Calculated properties

dissociative electron ionisation of an isolated SiHBr2 molecule into SiBr2⁺, atomic hydrogen and 2 outgoing electrons; r²SCAN-D4//ωB97X-D3(BJ) (remark: not checked against measurements); thermochemical threshold energy at 0 K 11.21 eV
dissociative attachment process e + InH2F → F⁻ + InH2 in the gas phase; B2GP-PLYP-D3(BJ)//ωB97X-D3(BJ) (remark: not checked against measurements); thermochemical threshold energy at 0 K 1.72 eV